DFT results

Crystal  Theory  Result
GaSb (ε = +1.25%)  VASP (mBJ)  base-10 logarithm of the direct electron Auger coefficient -28.70 cm⁶/s; base-10 logarithm of the direct hole Auger coefficient -28.65 cm⁶/s; lowest indirect valley (X or L) energy above the direct valley 0.224 eV
AlIn3Sb4 at −0.6% strain  golden rule with model ε(q) on k·p from HSE with spin-orbit coupling, exact exchange interpolated by composition  base-10 logarithm of the direct electron Auger coefficient -29.17 cm⁶/s; base-10 logarithm of the direct hole Auger coefficient -28.64 cm⁶/s